Computed values

interstitial hydrogen near the interface of an Al2O3 layer on As-terminated GaAs(001), 2.4 Å into the GaAs from interface 2, the lower As-terminated (001) face of GaAs against Al2O3, bonded to 1 As at charge +1, bonded to 1 Ga at charge -1 | r2SCAN (remark: one site in one model; its depth differs with its charge; the same calculation in HSE06 missed its lab check) | thermodynamic charge-state transition energy (+1/-1) from the valence band top of GaAs 0.84 eV